MnGa3(NO2)4(NO3)16(1 0 0) surface (P1); r2SCAN+rVV10 (remark: perhaps lowered by a distortion); surface energy 0.20 J/m2